r2SCAN ΔSCF on r2SCAN+rVV10 geometries gives a Cl atom (in Cl3MoO; bonded to Mo, and to Pt of the surface; one of 2 alike) of the adsorbed product of the step MoOCl4 → MoOCl3* + Cl* on bare Pt(111) (coverage 0.94 per nm²) (remark: not checked against measurements; the program warned about the relaxation's electronic state; the product may have lower forms) a ΔBE(Cl 2p3/2) vs. Cl bonded to Mo in MoOCl₄(g) (adsorbate-free surface work function Φ added) of -1.95 eV, a Cl 2p3/2 BE shift, initial-state part (adsorbate-free surface WF added, reference: Cl bonded to Mo in gas-phase MoOCl₄) of 0.51 eV and an electronic relaxation part of the work-function-corrected chlorine 2p3/2 XPS shift vs. Cl attached to Mo in MoOCl₄ vapour (Φ of the adsorbate-free surface added) of -2.46 eV.

PBEsol ΔSCF on r2SCAN+rVV10 geometries predicts that a Cl atom (bonded to Mo; one of 2 alike) of intact adsorbed MoO2Cl2 on HfO₂ (amorphous, 6.7 surface F per nm²) (adsorbate coverage of 0.84 per nm²) (remark: not checked against measurements; one small patch, and a learned potential made the glass; the surface is metastable, as it has a lower form; at best metastable, as a reacted form is lower; less sure, as electrons probably drifted into a level that the hole pulls down) has a Cl 2p3/2 binding energy shift relative to Cl bonded to Mo in gas-phase MoO₂Cl₂ of -0.68 eV.

PBEsol ΔSCF on r2SCAN+rVV10 geometries predicts that a Cl atom (bonded to Si; one of 3 alike) of intact adsorbed Si2Cl6 on hydroxylated monoclinic ZrO₂(1̄11) surface (4.5 bridging OH/nm²) (adsorbate coverage of 0.75 per nm²) (remark: not checked against measurements; partly dissociated, with a bond stretched by over 18%; a bond of the surface opens) has a Cl 2p3/2 binding energy shift relative to Cl bonded to Si in gas-phase Si₂Cl₆ of -2.34 eV.

RPBE ΔSCF on r2SCAN+rVV10 geometries gives a Cl atom (bonded to Ta, and to 2 Mo of the surface; one of 2 alike) of intact adsorbed TaCl5 on half-monolayer (2×1) phase of O in triply coordinated sites on Mo(110) (adsorbate coverage of 0.89 per nm²) (remark: not checked against measurements; at best metastable, as a reacted form is lower) a ΔEB(Cl 2p3/2) + Φ(adsorbate-free surface), relative to the average over 5 Cl bonded to Ta in gaseous TaCl₅ of -2.05 eV.

HSE06 ΔSCF on r2SCAN+rVV10 geometries gives a Cl atom (bonded to Si, and to Mg of the surface; Cl-Si 2.11 Å, Cl-surface Mg 2.75 Å) of intact adsorbed SiHCl3 on MgO(100) (clean surface) (adsorbate coverage of 0.71 per nm²) (remark: not checked against measurements; a bond of the surface opens) a Cl 2p3/2 binding energy shift relative to Cl bonded to Si in gas-phase SiHCl₃ of -2.44 eV.

HSE06 ΔSCF on r2SCAN+rVV10 geometries predicts that a Cl atom (bonded to In of the surface) of the adsorbed product of the step TiCl4 → TiCl3* + Cl* on InP(110) (clean surface) (adsorbate coverage of 0.68 per nm²) (remark: not checked against measurements; the product may have lower forms) has a Cl 2p3/2 binding energy shift relative to Cl bonded to Ti in gas-phase TiCl₄ of -3.57 eV.

PBEsol ΔSCF on r2SCAN+rVV10 geometries gives a Cl atom (in ClHOSn; bonded to Sn) of the adsorbed product of the step O-SnCl3* + H2O → O-SnCl2(OH)* + HCl (earlier: SnCl4 binds at O-H and loses Cl as HCl) on hydroxylated wurtzite ZnO(0001) (5.6 bridging OH/nm²) (adsorbate coverage of 0.92 per nm²) (remark: not checked against measurements; the slab has an unscreened polarization field; the product may have lower forms; less sure, as electrons probably drifted into a level that the hole pulls down) a Cl 2p3/2 binding energy shift relative to Cl bonded to Sn in gas-phase SnCl₄ of -4.02 eV.

HSE06 ΔSCF on r2SCAN+rVV10 geometries gives a Cl atom (bonded to 3 La of the surface) of reacted Si2Cl6 (split into Cl4Si2 (on La and O) and 2 × Cl (on La)) on bare hexagonal La₂O₃(0001) surface (adsorbate coverage of 0.83 per nm²) (remark: not checked against measurements; other products may be lower; a little less sure, as it converged slowly) a Cl 2p3/2 binding energy shift relative to Cl bonded to Si in gas-phase Si₂Cl₆ of -4.01 eV.

HSE06 ΔSCF on r2SCAN+rVV10 geometries gives a Cl atom (bonded to Ta; Cl-Ta 2.26 Å; one of 2 alike) of intact adsorbed TaCl5 on bare non-crystalline InGaZnO₄ (adsorbate coverage of 0.86 per nm²) (remark: not checked against measurements; one small patch, and a learned potential made the glass; partly dissociated, with a bond stretched by over 18%; a bond of the surface opens) an EB(Cl 2p3/2) minus mean EB of the 5 Cl bonded to Ta in gaseous TaCl₅ of -0.60 eV.

PBEsol ΔSCF on r2SCAN+rVV10 geometries gives a Cl atom (bonded to P; one of 3 alike) of intact adsorbed POCl3 on pristine copper (111) substrate (adsorbate coverage of 1.14 per nm²) (remark: not checked against measurements; at best metastable, as a reacted form is lower) a ΔBE(Cl 2p3/2) vs. Cl bonded to P in POCl₃(g) (adsorbate-free surface work function Φ added) of -1.91 eV.

r2SCAN ΔSCF on r2SCAN+rVV10 geometries predicts that a Cl atom (bonded to H, and to Al of the surface; donating an H bond to F) of intact adsorbed HCl on AlN(0001) with a 3:4 ratio of adsorbed F to top-layer Al (adsorbate coverage of 1.00 per nm²) (remark: not checked against measurements; the slab has an unscreened polarization field; at best metastable, as a reacted form is lower; a bond of the surface opens) has a Cl 2p3/2 binding energy shift relative to Cl bonded to H in gas-phase HCl of -0.72 eV, a Cl 2p3/2 binding-energy shift excluding final-state relaxation, relative to Cl bound to H in gaseous HCl of 1.41 eV and a final-state term of ΔBE(Cl 2p3/2) vs. gas-phase HCl (reference Cl bonded to H) of -2.13 eV.

r2SCAN ΔSCF on r2SCAN+rVV10 geometries gives a Cl atom (bonded to Ta; Cl-Ta 2.31 Å; one of 4 alike) of intact adsorbed TaCl5 on α-quartz SiO₂(0001) with a geminal silanol density of 9.7 nm⁻² (adsorbate coverage of 0.70 per nm²) (remark: not checked against measurements) an EB(Cl 2p3/2) minus mean EB of the 5 Cl bonded to Ta in gaseous TaCl₅ of -1.21 eV, a ΔEIS(Cl 2p3/2) relative to Cl bonded to Ta in gaseous TaCl₅, averaged over 5 such Cl atoms of -0.49 eV and a final-state (screening) contribution to the Cl 2p3/2 binding-energy shift relative to Cl bonded to Ta in gaseous TaCl₅, averaged over 5 such atoms of -0.72 eV.